Calculated properties

Within r2SCAN, the neutral point defect Ti_Ru in Ti₂RuZn in P4/mmm, tetragonal (vs. pure elements, 32 atoms/cell) is found to have an E_f of 2.01 eV.